We ran hybrid DFT (HSE06) on the Os_Ge defect in rutile GeO2 (net spin 0 μB at charge +2 and 1 μB at charge +1) (remark: such barriers missed their lab check, and real ones can be far lower) and found that its classical barrier to electron trapping by the defect in charge state +2, from configuration-coordinate curves is 1.54 eV, its E_b (Marcus), electron capture, q = +2 is 1.62 eV, its height of the crossing point above the initial-state minimum in the configuration coordinate diagram, hole capture at q = +1 is 0.00 eV and its E_b (Marcus), hole capture, q = +1 is 0.00 eV.